Calculated properties

PBE0-D3(BJ)/SMD//B3LYP-D4 predicts that Si–C bond cleavage in the low-k organosilicate cluster model Si(OSiH3)2(OH)–CH3 by two HF molecules in aqueous solution (3 further explicit waters, etchant at 1 mol/L, its parts already together, associative path) (remark: this method missed its lab check) has a Gibbs energy barrier at 25 °C (largest rise from the reactants or any minimum reached first) of 173.8 kJ/mol and a log10 of the Eyring rate per bond in s⁻¹ (25 °C, 1 mol/L of preassociated etchant) of -17.7.

DLPNO-CCSD(T)/CBS//B3LYP-D4 plus ωB97M-V/SMD solvation gives the cleavage of the Si–H bond in Si(SiH3)F2-H (Si cluster model) by aqueous NH2O⁻ (3 further explicit waters, etchant at 1 mol/L, an alternative to the lowest path found, associative path) (remark: this method missed its lab check; rough, as a constrained structure stands in for a saddle) a Gibbs energy barrier at 25 °C (largest rise from the reactants or any minimum reached first) of 67.7 kJ/mol.

PBE0-D3(BJ)/SMD//B3LYP-D4 predicts that the H3PO4-assisted hydrolysis of the Si–Si bond in the silicon cluster model SiHF2-SiH3 in aqueous solution (3 further explicit waters, etchant at 1 mol/L, associative path) (remark: this method missed its lab check) has a Gibbs energy barrier at 25 °C (largest rise from the reactants or any minimum reached first) of 96.3 kJ/mol and a log10 of the Eyring rate per bond in s⁻¹ (25 °C, 1 mol/L of etchant) of -4.1.

LC-ωPBE-D3(BJ)/SMD//B3LYP-D4 predicts that the aqueous cleavage of the Si-C bond of Si(OH)3-CF3 (a cluster model of a low-k film, as made or after a plasma) by HF (3 further explicit waters, etchant at 1 mol/L, associative path) (remark: this method missed its lab check) has a Gibbs energy barrier at 25 °C (largest rise from the reactants or any minimum reached first) of 91.8 kJ/mol and a log10 of the Eyring rate per bond in s⁻¹ (25 °C, 1 mol/L of etchant) of -3.3.

r2SCAN-D4/SMD//B3LYP-D4 gives the aqueous cleavage of the In-N bond of In(NH2)2(NH3)-NHIn(NH2)2(NH3) (a cluster model of InN) by HF2⁻ (3 further explicit waters, etchant at 1 mol/L, a path on which the metal first binds the new group) (remark: this method missed its lab check; the metal has fewer neighbors than in many solids, so may react far more easily than its film; the metal may hold too few waters; ωB97M-V's barriers on metals are below measured ones; forms with a further bridge, which can be much lower, were left out) a Gibbs energy barrier at 25 °C (largest rise from the reactants or any minimum reached first) of 52.1 kJ/mol and a log10 of the Eyring rate per bond in s⁻¹ (25 °C, 1 mol/L of etchant) of 3.7.

r2SCAN-D4/SMD//B3LYP-D4 predicts that aqueous-phase, H2PO4⁻-mediated Si–N hydrolysis of the SiN_x cluster model Si(NHSiH3)3-NH2 (3 further explicit waters, etchant at 1 mol/L, associative path) (remark: this method missed its lab check; another of the molecules may react from a side branch more easily; ωB97M-V's Si-N barriers are far below those from measured etch rates) has a Gibbs energy barrier at 25 °C (largest rise from the reactants or any minimum reached first) of 33.2 kJ/mol and a log10 of the Eyring rate per bond in s⁻¹ (25 °C, 1 mol/L of etchant) of 7.0.

ωB97M-V/C-PCM//B3LYP-D4 predicts that acidic Si–N hydrolysis (cluster: SiF3-NHSi(CH3)3, model for: SiCN, etchant: aq. H3O⁺) (3 further explicit waters, etchant at 1 mol/L, associative path) (remark: this method missed its lab check; probably too high, as the hydronium must stay beside the bond; ωB97M-V's Si-N barriers are far below those from measured etch rates) has a Gibbs energy barrier at 25 °C (largest rise from the reactants or any minimum reached first, even off the path) of 65.7 kJ/mol and a log10 of the Eyring rate per bond in s⁻¹ (25 °C, 1 mol/L of etchant) of 1.3.

r2SCAN-D4/SMD//B3LYP-D4 gives the aqueous cleavage of the Ge-Ge bond of Ge(OGeH3)(GeH3)2-GeH3 (a cluster model of germanium under its native oxide) by F⁻ (3 further explicit waters, etchant at 1 mol/L, direct path with no adduct) (remark: this method missed its lab check; ωB97M-V's barriers for Ge and SiGe are far above those from measured etch rates) a Gibbs energy barrier at 25 °C (largest rise from the reactants or any minimum reached first) of 121.5 kJ/mol and a log10 of the Eyring rate per bond in s⁻¹ (25 °C, 1 mol/L of etchant) of -8.5.

ωB97M-V/C-PCM//B3LYP-D4 predicts that the scission of the Si-N bond of SiF3-NHSi(NH2)3 (a Si3N4 model cluster) by HF2⁻ in aqueous solution (3 further explicit waters, etchant at 1 mol/L, an alternative to the lowest path found, associative path) (remark: this method missed its lab check; ωB97M-V's Si-N barriers are far below those from measured etch rates) has a Gibbs energy barrier at 25 °C (largest rise from the reactants or any minimum reached first) of 65.4 kJ/mol.

PBE0-D3(BJ)/SMD//B3LYP-D4 gives the aqueous oxidation of the Si-Si bond of Si(NH2)3-SiH3 (a cluster model of silicon-rich nitride) by peracetic acid (3 further explicit waters, etchant at 1 mol/L, multistep oxidation) (remark: this method missed its lab check) a Gibbs energy barrier at 25 °C (largest rise from the reactants or any minimum reached first) of 34.3 kJ/mol and a log10 of the Eyring rate per bond in s⁻¹ (25 °C, 1 mol/L of etchant) of 6.8.

LC-ωPBE-D3(BJ)/SMD//B3LYP-D4 gives Si-Si bond cleavage in SiH(SiH3)2-SiH3 (a cluster model of silicon) by HF2⁻ in aqueous solution (1 further explicit water, etchant at 1 mol/L, associative path) (remark: this method missed its lab check; rough, as its top isn't a saddle; with so few waters the barrier may be far off) a Gibbs energy barrier at 25 °C (largest rise from the reactants or any minimum reached first) of 140.0 kJ/mol and a log10 of the Eyring rate per bond in s⁻¹ (25 °C, 1 mol/L of etchant) of -11.7.

ωB97M-V/SMD//B3LYP-D4 predicts that the reaction of HF with Ge(SiH3)(OH)2–SiH3 (model compound for SiGe) that cleaves the Ge–Si linkage in aqueous solution (2 further explicit waters, etchant at 1 mol/L, direct path with no adduct) (remark: this method missed its lab check; ωB97M-V's barriers for Ge and SiGe are far above those from measured etch rates) has a Gibbs energy barrier at 25 °C (largest rise from the reactants or any minimum reached first) of 157.8 kJ/mol, a log10 of the Eyring rate per bond in s⁻¹ (25 °C, 1 mol/L of etchant) of -14.9 and a log10 of the second-order Eyring rate constant per bond in L mol⁻¹ s⁻¹ (25 °C, dilute limit) of -14.9.

ωB97M-V/C-PCM//B3LYP-D4 predicts that NH3-assisted H2O2 oxidation of the Si–H bond in Si(SiH3)2F-H in water (Si cluster model) (3 further explicit waters, etchant at 1 mol/L, its parts already together, multistep oxidation) (remark: this method missed its lab check; probably too high, as this functional overestimates saddles with a long O-O bond) has a Gibbs energy barrier at 25 °C (largest rise from the reactants or any minimum reached first) of 69.7 kJ/mol and a log10 of the Eyring rate per bond in s⁻¹ (25 °C, 1 mol/L of preassociated etchant) of 0.6.

PBE0-D3(BJ)/SMD//B3LYP-D4 gives the aqueous cleavage of the Si-N bond of Si(OH)3-NHSiH3 (a cluster model of silicon nitride) by H3PO4 (4 further explicit waters, etchant at 1 mol/L, associative path) (remark: this method missed its lab check; ωB97M-V's Si-N barriers are far below those from measured etch rates) a Gibbs energy barrier at 25 °C (largest rise from the reactants or any minimum reached first) of 39.7 kJ/mol and a log10 of the Eyring rate per bond in s⁻¹ (25 °C, 1 mol/L of etchant) of 5.8.

PBE0-D3(BJ)/SMD//B3LYP-D4 predicts that the aqueous cleavage of the Si-O bond of Si(OH)2-O in the ring Si(OH)2O(SiH2O)2 (a cluster model of strained SiO2) by OH⁻ with N(CH3)4⁺ (3 further explicit waters, etchant at 1 mol/L, its parts already together, associative path) (remark: this method missed its lab check) has a Gibbs energy barrier at 25 °C (largest rise from the reactants or any minimum reached first) of 59.4 kJ/mol and a log10 of the Eyring rate per bond in s⁻¹ (25 °C, 1 mol/L of preassociated etchant) of 2.4.

r2SCAN-D4/SMD//B3LYP-D4 gives the scission of the Si-N bond of Si(NH2)2(OH)-NHSiH3 (a Si3N4 model cluster) by HF2⁻ in aqueous solution (2 further explicit waters, etchant at 1 mol/L, an alternative to the lowest path found, associative path) (remark: this method missed its lab check; ωB97M-V's Si-N barriers are far below those from measured etch rates) a Gibbs energy barrier at 25 °C (largest rise from the reactants or any minimum reached first) of 77.5 kJ/mol.

ωB97M-V/SMD//B3LYP-D4 gives the breaking of the Si-O bond in a cluster model of SiO2, SiF3-OSiH3, on reaction with F⁻ in the aqueous phase (2 further explicit waters, etchant at 1 mol/L, associative path) (remark: this method missed its lab check) a Gibbs energy barrier at 25 °C (largest rise from the reactants or any minimum reached first) of 48.9 kJ/mol and a log10 of the Eyring rate per bond in s⁻¹ (25 °C, 1 mol/L of etchant) of 4.2.

ωB97M-V/SMD//B3LYP-D4 gives the aqueous cleavage of the Si-N bond of Si(OSiH3)(NH2)2-NHSiH3 (a cluster model of silicon oxynitride) by HO2⁻ (keeping its O-O bond) (3 further explicit waters, etchant at 1 mol/L, associative path) (remark: this method missed its lab check; ωB97M-V's Si-N barriers are far below those from measured etch rates) a Gibbs energy barrier at 25 °C (largest rise from the reactants or any minimum reached first) of 45.1 kJ/mol, a log10 of the Eyring rate per bond in s⁻¹ (25 °C, 1 mol/L of etchant) of 4.9 and a log10 of the second-order Eyring rate constant per bond in L mol⁻¹ s⁻¹ (25 °C, dilute limit) of 4.9.

LC-ωPBE-D3(BJ)/SMD//B3LYP-D4 gives aqueous-phase Si–N bond scission by F⁻/NH4⁺ in the SiN_x model cluster Si(NHSiH3)(OH)2-NHSiH3 (3 further explicit waters, etchant at 1 mol/L, its parts already together, associative path) (remark: this method missed its lab check; ωB97M-V's Si-N barriers are far below those from measured etch rates) a Gibbs energy barrier at 25 °C (largest rise from the reactants or any minimum reached first) of 47.0 kJ/mol and a log10 of the Eyring rate per bond in s⁻¹ (25 °C, 1 mol/L of preassociated etchant) of 4.6.

LC-ωPBE-D3(BJ)/SMD//B3LYP-D4 predicts that the aqueous cleavage of the Si-O bond of Si(OH)3-OAs(OH)2 (a cluster model of arsenic-doped oxide) by water (helped by NH3) (3 further explicit waters, etchant at 1 mol/L, an alternative to the lowest path found, associative path) (remark: this method missed its lab check) has a Gibbs energy barrier at 25 °C (largest rise from the reactants or any minimum reached first) of 67.0 kJ/mol.

LC-ωPBE-D3(BJ)/SMD//B3LYP-D4 gives the reaction of the SiCN model cluster Si(CH3)3-NHSiH3 with OH⁻ and N(CH3)4⁺ in water that breaks the Si–N bond (3 further explicit waters, etchant at 1 mol/L, its parts already together, associative path) (remark: this method missed its lab check; ωB97M-V's Si-N barriers are far below those from measured etch rates) a Gibbs energy barrier at 25 °C (largest rise from the reactants or any minimum reached first) of 97.0 kJ/mol and a log10 of the Eyring rate per bond in s⁻¹ (25 °C, 1 mol/L of preassociated etchant) of -4.2.

PBE0-D3(BJ)/SMD//B3LYP-D4 predicts that aqueous-phase Si-N cleavage by HF + HCl in Si(NHSiH3)(OH)2-NHSiH3 (SiN cluster model) (3 further explicit waters, etchant at 1 mol/L, its parts already together, associative path) (remark: this method missed its lab check; ωB97M-V's Si-N barriers are far below those from measured etch rates) has a Gibbs energy barrier at 25 °C (largest rise from the reactants or any minimum reached first) of 31.5 kJ/mol and a log10 of the Eyring rate per bond in s⁻¹ (25 °C, 1 mol/L of preassociated etchant) of 7.3.

PBE0-D3(BJ)/SMD//B3LYP-D4 gives the reaction of the HF2⁻ anion with SiH2(OH)–SnH3 (model compound for SiGeSn) that cleaves the Si–Sn linkage in water (3 further explicit waters, etchant at 1 mol/L, associative path) (remark: this method missed its lab check; rough, as its top isn't a saddle) a Gibbs energy barrier at 25 °C (largest rise from the reactants or any minimum reached first) of 51.0 kJ/mol and a log10 of the Eyring rate per bond in s⁻¹ (25 °C, 1 mol/L of etchant) of 3.9.

PBE0-D3(BJ)/SMD//B3LYP-D4 gives the oxidation of the Si-Si bond in the silicon cluster model Si(SiH3)2(OH)-SiH3 by H2O2 in aqueous solution (4 further explicit waters, etchant at 1 mol/L, an alternative to the lowest path found, multistep oxidation) (remark: this method missed its lab check) a Gibbs energy barrier at 25 °C (largest rise from the reactants or any minimum reached first) of 81.8 kJ/mol.